Compound  Symmetry  experimental value  Theory  Remark  Magnetic moment [μB per atom]
BaLa2Ni3Sn6  Cmcm, orthorhombic  -  r2SCAN  -  0.00
CsNiAl2Si  P4/nmm, tetragonal  -  r²SCAN+rVV10  -  0.00
Tc2CoRu  Pmmn, orthorhombic  -  r2SCAN  the magnetic order is undecided  0.00
Mg2GaPN4  Pmn21  -  HSE06  -  0.00
Y3AlO6  Cmc21, orthorhombic  -  r²SCAN+rVV10  -  0.00
D88 Mn5Ge3  -  saturation moment per atom 1.56 μB (Mn5Si3 type)  revTPSS  -  1.68
CsC8  P63/mmc, hexagonal  -  r2SCAN  -  0.00
KBa3BiTe2  Cc  -  r2SCAN  -  0.00
Cu16SiB15NSe31  P1, triclinic  -  r²SCANh  -  0.00
In2Ga4Al2SbAs7  Pm  -  r²SCAN+rVV10  -  0.00
BaZnAsF  P4/nmm, tetragonal  -  r²SCAN+rVV10  -  0.00
Cu6TaO8  I422, tetragonal  -  r2SCAN  -  0.00
K2CoCr4O14·2H2O  P-1, triclinic  -  r²SCAN+U  the magnetic order is undecided  0.11
OsIr2  P4/mmm, tetragonal  -  r²SCAN+rVV10  -  0.00
Ra7Ba25O32  P-6m2, hexagonal  -  r2SCAN  -  0.00
W2Se3S  P63/mmc, hexagonal  -  HSE06  -  0.00
CaCu2TiO4  C2/c  -  HSE06  -  0.00
Li59RhNb12O60  P2/m, monoclinic  -  r2SCAN  -  0.00
NbSb31O48  P1, triclinic  -  r²SCANh  the magnetic order is undecided  0.03
Rb2CaF4  I4/mmm, tetragonal  -  r2SCAN  -  0.00
InHf29N40  C2/m, monoclinic  -  r2SCAN  -  0.00
CoAl2O4  Fd-3m  -  HSE06  -  0.00
Lu3TiO6  R-3  -  r²SCAN+U  the magnetic order is undecided  0.10
NaZr2Nb2Ge2O  P4/nmm, tetragonal  -  PBEsol  -  0.00